| Formula | Symmetry | Functional | Bulk modulus B0 [GPa] |
|---|---|---|---|
| Mg5PdIn2 | I4/mmm | r2SCAN | 59 |